Simulation summary

r2SCAN run on Ag1 Np2 O9 Rb3 (space group #164) finished: electron density-of-states effective mass = 31 m₀, effective conduction band density of states (300 K) = 4.4e+21 per cm³, gap to the next-higher conduction band = 0.00 eV, mh* = 4.0 m₀, mdh* = 6.6 m₀, hole effective density of states (Nv) at 300 K = 4.2e+20 per cm³